DFT results

At the r2SCAN level, an In atom (neighbours O at 2.07, 2.10, 2.12, 2.21, 2.30 and 2.33 Å; nearest metal Zn at 2.97 Å) in In-Ga-Zn oxide (amorphous, 1:1:4 metal atomic ratio) (pristine, quenched model 4) (remark: not checked against measurements; a learned potential made the glass) shows an In 1s BE shift (initial state only) vs. mean In BE of the defect-free film of -0.09 eV.
At the r²SCAN ΔSCF on r²SCAN+rVV10 geometries level, an N atom (bonded to 2 H and C, and to Ru of the surface) of intact adsorbed tBuNH2 on bare Ru(0001) (coverage 0.99 per nm²) (remark: its lab check passed, but had no case like this) shows a BE(N 1s) relative to the Fermi edge with single-line experimental calibration of 399.53 eV.